- Pt₄Cu₃Ga₂ (C2/m): DFT (r2SCAN) reflectance (λ = 450 nm) 49 %, reflectance (λ = 550 nm) 60 %, reflectance (λ = 633 nm) 65 %, reflectance (λ = 650 nm) 65 %
- HoAl₃ (R3̄m): DFT (r2SCAN) reflectance (λ = 450 nm) 63 %, reflectance (λ = 550 nm) 60 %, reflectance (λ = 633 nm) 58 %, reflectance (λ = 650 nm) 58 %
- Pd₄Bi₃ (I4/mmm): DFT (r2SCAN) reflectance (λ = 450 nm) 52 %, reflectance (λ = 550 nm) 61 %, reflectance (λ = 633 nm) 67 %, reflectance (λ = 650 nm) 67 %
- Au₃Bi (Pmmn): DFT (r2SCAN) reflectance (λ = 450 nm) 62 %, reflectance (λ = 550 nm) 60 %, reflectance (λ = 633 nm) 62 %, reflectance (λ = 650 nm) 63 %